DFT results

compound; symmetry; case; theory; remark; result
platinum nickel silicide PtNiSi2; P4mm; -; DFT (PBEsol); -; electronic density of states near the Fermi level (within about 0.4 eV) 0.257 states/eV per atom
AgGaSbCl (11-20); R3m; thickness t = 4.4 Å; PBE+rVV10L; -; VBM depth below vacuum 5.50 eV
1T-HfSe2; P-3m1; sheet, 4 layers; CHGNet 0.3.0+D3(BJ) (machine-learned potential); -; cleavage energy 0.46 J/m²
strontium gold silicide SrAuSi3; I4mm; substitutional Ge on the Si site (5-fold site), substituted fraction x = 1/15; DFT (r2SCAN); -; electronic density of states near the Fermi level (within about 0.4 eV) 0.249 states/eV per atom
NaLiNb2O6; R3; -; rSCAN; doubtful: it includes the strain energy of another functional's geometry; formation energy from the elements -2.78 eV atom⁻¹
InAs; -; (110) film, about 9 Å thick, with N for the outermost As; HSE06@PBE; -; EA 5.15 eV
Ba2ZrTiO6; Fm-3m; neutral Ti vacancy, 40-atom cell, from the pure elements; MACE-MPA-0+D3(BJ) (machine-learned potential); -; energy of formation 15.01 eV
Se5S4; P1; -; PET-OMAD-S+D3(BJ) (machine-learned potential); -; formation energy from the elements -0.04 eV atom⁻¹
hafnium zirconium niobium nitride HfZrNbN3; I4mm; -; DFT (r2SCAN); doubtful: it includes the strain energy of another functional's geometry; formation energy from the elements -1.69 eV atom⁻¹
zirconium titanium oxide ZrTiO4; Pmma; (100)-oriented surface, thickness t = 7.8 Å; DFT (PBE); doubtful: it includes the strain energy of another functional's geometry; surface formation energy 0.65 J/m²
barium aluminum antimonide Ba2AlSb; Amm2; (010)-oriented surface, thickness t = 5.2 Å; DFT (PBE); -; EA 2.29 eV
intermetallic NiCuAl2 (110); P4/mmm; thickness t = 8.2 Å; PET-OMat-S (machine-learned potential); -; surface formation energy 1.26 J/m²